Calculated properties

Crystal  Case  Functional  Remark  Result
amorphous SiO2 with 4.1 OH/nm²  band of the antisymmetric C-H stretch of CH3 bonded to N (the higher in wavenumber of 2 such; one mode per cell) at the reacting site after the step (O)2Hf(NEtMe)2* + H2O → (O)2Hf(NEtMe)(OH)* + HNEtMe (earlier: Hf(NEtMe)4 binds at O-H and loses NEtMe as HNEtMe, then the grafted group loses NEtMe as HNEtMe to another O-H), computational cell 1.5 nm² in area  r2SCAN+rVV10  one small patch, and a learned potential made the glass; the product may have lower forms  mean bond distance of the stretching bonds 1.094 Å; Cartesian spring constant between the bonded atoms along the internuclear axis 29.5 eV/Å²
Si(100)-2×1 saturated with one NH2 and one H per dimer (NH2 groups aligned on one side of the row)  band of the antisymmetric N-H stretch of NH2 bonded to Hf and Si (one mode per cell) at the reacting site after the step N-H* + Hf(NEtMe)4 → N-Hf(NEtMe)3* + HNEtMe, computational cell 1.2 nm² in area  DFT (PBEsol)  the product may have lower forms  mean bond distance of the stretching bonds 1.031 Å
β-phase Si3N4 (0001) surface with areal densities of 6.0 NH2/nm² and 6.0 NH/nm²  band of the antisymmetric N-H stretch of weakly hydrogen-bonded NH2 bonded to Si (one mode per cell) at the reacting site after the step N-H* + Hf(NMe2)4 → N-Hf(NMe2)3* + HNMe2, computational cell 1.5 nm² in area  DFT (PBEsol)  the product may have lower forms  mean bond distance of the stretching bonds 1.022 Å